Computed values

With PET-MAD-S 1.6 (machine-learned potential), we obtain for ScZrRuIn in P4mm (remark: without LO-TO splitting) a maximum zone-center phonon frequency (no LO-TO splitting) of 248 1/cm.

Calculations on a neutral Ba-site vacancy in AgAuMgBa in R3m, No. 160 (relative to the pure elements, supercell of 32 atoms) with r2SCAN yield an energy of formation of 2.6 eV.

Calculations on Zn2AuNi3(101) surface in P4/mmm, No. 123 (t_film = 8.0 Å) with rMS-RPBEl yield a N(E) within ~0.2 eV of E_F of 0.617 states/eV per atom.

Calculations on WZnO4(010) surface in P21/c, No. 14 (t_film = 4.7 Å) with HSE06 yield an EA of 3.7 eV.